Simulation summary

interstitial H in non-crystalline In-Ga oxide of metal ratio In:Ga = 3:1, 180-atom model no. 8 / HSE06 (relaxed in HSE06) (remark: a learned potential made the glass; the activation energy is too high, to judge by measurements) / effective long-range hopping barrier with the deepest site as energy zero, charge +1: 1.47 eV
H at an interstitial site in amorphous InGaZnO4 formed by cooling at 3 K/ps, 168-atom model no. 2 / DFT-HSE06 (remark: a learned potential made the glass; the activation energy is too high, to judge by measurements) / effective long-range hopping barrier with the deepest site as energy zero, charge +1: 1.45 eV
interstitial H in a non-crystalline In-Ga-Zn mixed oxide (In:Ga:Zn = 2:3:1 by moles of metal), 174-atom model no. 7 / HISS (remark: a learned potential made the glass; the activation energy is too high, to judge by measurements) / effective long-range hopping barrier with the deepest site as energy zero, charge +1: 1.58 eV
oxygen vacancy in amorphous Ga–Zn–O (Ga:Zn = 1:1), 162-atom model no. 8 / HSE06 (relaxed in HSE06) (remark: a learned potential made the glass; not checked against measurements) / effective long-range hopping barrier with the deepest site as energy zero, charge +2: 2.32 eV
interstitial H in a non-crystalline In-Ga-Zn mixed oxide (In:Ga:Zn = 1:1:2 by moles of metal), 162-atom model no. 7 / HISS (remark: a learned potential made the glass; the activation energy is too high, to judge by measurements; corrected for the glass's own relaxation) / effective long-range hopping barrier with the deepest site as energy zero, charge +1: 1.30 eV
interstitial H in a non-crystalline In-Ga-Zn mixed oxide (In:Ga:Zn = 2:2:1 by moles of metal), 168-atom model no. 1 / DFT-r2SCAN (remark: a learned potential made the glass; the activation energy is too high, to judge by measurements) / effective long-range hopping barrier with the deepest site as energy zero, charge +1: 1.34 eV
interstitial H in amorphous In-Ga oxide (In:Ga = 1:2), 180-atom sample no. 7 / DFT-HSE06 (remark: a learned potential made the glass; the activation energy is too high, to judge by measurements) / effective long-range hopping barrier with the deepest site as energy zero, charge +1: 1.32 eV
interstitial H in amorphous In-Ga-Zn oxide (In:Ga:Zn = 1:1:4), 156-atom sample no. 4 / DFT-r2SCAN (remark: a learned potential made the glass; the activation energy is too high, to judge by measurements) / effective long-range hopping barrier with the deepest site as energy zero, charge +1: 1.03 eV
hydrogen interstitial in a-Ga2O3, 180-atom model no. 1 / DFT-r2SCAN (remark: a learned potential made the glass; the activation energy is too high, to judge by measurements) / effective long-range hopping barrier with the deepest site as energy zero, charge +1: 1.37 eV
an O vacancy in amorphous In-Ga-Zn oxide (In:Ga:Zn = 2:1:3), 162-atom sample no. 5 / DFT-HSE06 (remark: a learned potential made the glass; not checked against measurements) / effective long-range hopping barrier with the deepest site as energy zero, charge +2: 1.37 eV
oxygen vacancy in amorphous In–Ga–O (In:Ga = 1:1), 180-atom model no. 5 / DFT-r2SCAN (remark: a learned potential made the glass; not checked against measurements) / effective long-range hopping barrier with the deepest site as energy zero, charge +2: 1.07 eV
interstitial H in non-crystalline Ga-Zn oxide of metal ratio Ga:Zn = 1:2, 156-atom model no. 4 / HISS (remark: a learned potential made the glass; the activation energy is too high, to judge by measurements) / effective long-range hopping barrier with the deepest site as energy zero, charge +1: 1.60 eV
interstitial H in a non-crystalline In-Ga-Zn mixed oxide (In:Ga:Zn = 1:4:1 by moles of metal), 174-atom model no. 3 / HISS (remark: a learned potential made the glass; the activation energy is too high, to judge by measurements) / effective long-range hopping barrier with the deepest site as energy zero, charge +1: 1.44 eV
oxygen vacancy in amorphous Ga–Zn–O (Ga:Zn = 1:5), 150-atom model no. 5 / DFT-HSE06 (remark: a learned potential made the glass; not checked against measurements) / effective long-range hopping barrier with the deepest site as energy zero, charge +2: 1.53 eV
O-site vacancy in amorphous quaternary In–Ga–Zn–O, In:Ga:Zn = 2:1:2, 161-atom model no. 6 / HISS (remark: a learned potential made the glass; not checked against measurements; the highest saddle's energy is only estimated; corrected for the glass's own relaxation) / effective long-range hopping barrier with the deepest site as energy zero, charge +2: 1.70 eV
oxygen vacancy in amorphous In–Zn–O (In:Zn = 2:1), 168-atom model no. 5 / DFT-HSE06 (remark: a learned potential made the glass; not checked against measurements; corrected for the glass's own relaxation) / effective long-range hopping barrier with the deepest site as energy zero, charge +2: 1.07 eV
O-site vacancy in amorphous quaternary In–Ga–Zn–O, In:Ga:Zn = 10:1:1, 177-atom model no. 4 / DD-PBE0 (remark: a learned potential made the glass; not checked against measurements; a lower path may be missing) / effective long-range hopping barrier with the deepest site as energy zero, charge +2: 1.23 eV
an O vacancy in amorphous In-Zn oxide (In:Zn = 1:2), 156-atom sample no. 6 / DD-PBE0 (remark: a learned potential made the glass; not checked against measurements; the highest saddle's energy is only estimated) / effective long-range hopping barrier with the deepest site as energy zero, charge +2: 1.39 eV
oxygen vacancy in amorphous In–Zn–O (In:Zn = 1:3), 153-atom model no. 4 / DD-PBE0 (remark: a learned potential made the glass; not checked against measurements) / effective long-range hopping barrier with the deepest site as energy zero, charge +2: 1.20 eV
O-site vacancy in amorphous quaternary In–Ga–Zn–O, In:Ga:Zn = 4:1:1, 174-atom model no. 5 / HISS (remark: a learned potential made the glass; not checked against measurements; a lower path may be missing) / effective long-range hopping barrier with the deepest site as energy zero, charge +2: 1.70 eV
an O vacancy in amorphous In-Zn oxide (In:Zn = 1:1), 162-atom sample no. 3 / HISS (remark: a learned potential made the glass; not checked against measurements; the highest saddle's energy is only estimated) / effective long-range hopping barrier with the deepest site as energy zero, charge +2: 1.32 eV
interstitial H in amorphous In-Ga-Zn oxide (In:Ga:Zn = 5:1:6), 162-atom sample no. 5 / DFT-r2SCAN (remark: a learned potential made the glass; the activation energy is too high, to judge by measurements) / effective long-range hopping barrier with the deepest site as energy zero, charge +1: 1.13 eV
O-site vacancy in amorphous quaternary In–Ga–Zn–O, In:Ga:Zn = 1:2:1, 171-atom model no. 1 / HISS (remark: a learned potential made the glass; not checked against measurements) / effective long-range hopping barrier with the deepest site as energy zero, charge +2: 1.48 eV
interstitial H in non-crystalline Ga-Zn oxide of metal ratio Ga:Zn = 2:1, 168-atom model no. 7 / HISS (remark: a learned potential made the glass; the activation energy is too high, to judge by measurements) / effective long-range hopping barrier with the deepest site as energy zero, charge +1: 1.44 eV
interstitial H in amorphous In-Ga-Zn oxide (In:Ga:Zn = 1:3:6), mean over samples / HSE06 (relaxed in HSE06) (remark: a learned potential made the glass; the activation energy is too high, to judge by measurements) / effective long-range hopping barrier with the deepest site as energy zero, charge +1: 1.24 eV
interstitial H in a non-crystalline In-Ga-Zn mixed oxide (In:Ga:Zn = 1:3:2 by moles of metal), 168-atom model no. 8 / DFT-HSE06 (remark: a learned potential made the glass; the activation energy is too high, to judge by measurements) / effective long-range hopping barrier with the deepest site as energy zero, charge +1: 1.24 eV
an O vacancy in amorphous Ga-Zn oxide (Ga:Zn = 5:1), 174-atom sample no. 6 / DD-PBE0 (remark: a learned potential made the glass; not checked against measurements) / effective long-range hopping barrier with the deepest site as energy zero, charge +2: 1.98 eV
an O vacancy in amorphous In2O3, 180-atom sample no. 4 / DD-PBE0 (remark: a learned potential made the glass; not checked against measurements; the highest saddle's energy is only estimated) / effective long-range hopping barrier with the deepest site as energy zero, charge +2: 1.17 eV
interstitial H in amorphous In-Ga oxide (In:Ga = 2:1), 180-atom sample no. 6 / DD-PBE0 (remark: a learned potential made the glass; the activation energy is too high, to judge by measurements) / effective long-range hopping barrier with the deepest site as energy zero, charge +1: 1.49 eV
interstitial H in non-crystalline In-Zn oxide of metal ratio In:Zn = 1:5, 150-atom model no. 6 / DD-PBE0 (remark: a learned potential made the glass; the activation energy is too high, to judge by measurements; the highest saddle's energy is only estimated) / effective long-range hopping barrier with the deepest site as energy zero, charge +1: 1.02 eV
interstitial H in a non-crystalline In-Ga-Zn mixed oxide (In:Ga:Zn = 2:1:1 by moles of metal), 171-atom model no. 1 / HISS (remark: a learned potential made the glass; the activation energy is too high, to judge by measurements) / effective long-range hopping barrier with the deepest site as energy zero, charge +1: 1.31 eV
interstitial H in amorphous In-Ga-Zn oxide (In:Ga:Zn = 5:1:3), 168-atom sample no. 6 / DD-PBE0 (remark: a learned potential made the glass; the activation energy is too high, to judge by measurements) / effective long-range hopping barrier with the deepest site as energy zero, charge +1: 1.53 eV